Computed values

| Crystal | Space group | System | Functional | Remark | Result |
|---|---|---|---|---|---|
| nickel disilicide | Fm3̄m | unsupported (111) film with a thickness of 0.93 nm, made, 9 atomic layers, both faces Si-terminated and cut 0.78 Å above the next Ni layer | RPBE on rescaled r2SCAN geometries | - | density of states at the Fermi level 0.412 states/(eV atom) |
| NbSi2 | P6222 | free-standing 0.88 nm thick (0001) film, 4 atomic layers | r2SCAN | - | density of states at the Fermi level 0.737 states/(eV atom) |
| titanium disilicide | Fddd | unsupported (111) film with a thickness of 0.87 nm, made, with a the shortest axis and c the longest, 14 atomic layers, both faces Si-terminated and cut 0.28 Å above the next Si layer | PBEsol on rescaled r2SCAN geometries | partly reconstructed from the ideal cut | density of states at the Fermi level 0.537 states/(eV atom) |
| nickel monoaluminide | Pm3̄m | unsupported (111) film with a thickness of 1.07 nm, made, 13 atomic layers, both faces Al-terminated, with 7.1 Cl atoms/nm² adsorbed in an ordered layer on the top face | r2SCAN | - | density of states at the Fermi energy per conductor atom 0.415 states/(eV atom) |
| osmium | P6₃/mmc | freestanding 0.64-nm-diameter nanowire oriented along the [0001] direction, 10 atoms per repeat | PBEsol on rescaled r2SCAN geometries | functionals differ widely on its moments | density of states at the Fermi level 1.07 states/(eV atom) |
| amorphous phase of Ir₆₅N₃₅ | - | melt-quenched | PBEsol | some light atoms bonded to each other; partly a metal with trapped N2 molecules; its elements have begun to separate, so it may depend on the cell's size; not fully relaxed; a learned potential made the glass | N(EF) 0.72 states/(eV atom) |
| amorphous phase of W₆₅O₃₅ | - | melt-quenched | r2SCAN on PBEsol geometries | its elements have begun to separate, so it may depend on the cell's size; not fully relaxed; a learned potential made the glass | N(EF) 0.43 states/(eV atom) |
| IrAl | Pm-3m | free-standing 0.64 nm thick (110) film, 3 atomic layers, with 7.9 Cl atoms/nm² adsorbed in an ordered layer on the top face | r2SCAN | - | density of states at the Fermi energy per conductor atom 0.479 states/(eV atom) |